DFT results

Crystal & System & Theory & Remark & Result \\
\hline
isolated neutral Li–Cl atom pair & classical trajectories on the repulsive branch of the lowest potential curve found, Li impinging on stationary Cl, laboratory impact energy & scalar-relativistic r2SCAN & not checked against measurements & nuclear stopping cross section at 120 eV 48.9 eV Å²; nuclear stopping cross section at 359 eV 68.1 eV Å²; nuclear stopping cross section at 1196 eV 85.0 eV Å²; nuclear stopping cross section at 3587 eV 80.1 eV Å² \\
TiN(100) (clean surface) & reaction SiMe2(tBu)(NMe2) → C8H20NSi* + H* (by C-H scission, on the surface's metal atoms; SiMe2(tBu)(NMe2) = (tert-butyl)(dimethylamino)dimethylsilane), 1.16 nm² supercell, gas pressure 10 Pa & transition-state theory on optB88-vdW//r2SCAN+rVV10 & r2SCAN+rVV10 missed its lab check on sticking probabilities; assumes that the H is carried off; with estimated vibrations & log₁₀ of the net reaction rate per surface site (s⁻¹) at 150 °C, side reactions ignored -11.1; log₁₀ of the net reaction rate per surface site (s⁻¹) at 250 °C, side reactions ignored -9.5; log₁₀ of the net reaction rate per surface site (s⁻¹) at 350 °C, side reactions ignored -8.4; log₁₀ of the net reaction rate per surface site (s⁻¹) at 450 °C, side reactions ignored -7.6 \\
gas-phase dissociative ionization e⁻ + GaH3(thf) → GaH3⁺ (as loosely held pieces) + THF + 2 e⁻ & thf: tetrahydrofuran & B2GP-PLYP-D3(BJ)//ωB97X-D3(BJ) & not checked against measurements & thermochemical threshold E$_{th}$(0 K) 10.89 eV \\
zincite (zinc oxide) & phosphorus substituting for zinc, defect charge of +3 & DFT-PBEsol & - & on-site IFC of P (softest axis) 49.5 eV/Å²; P self-force constant in the principal direction of intermediate stiffness 50.8 eV/Å²; maximum principal value of the onsite force-constant tensor Φ$_{ii}$ of the phosphorus atom 50.8 eV/Å² \\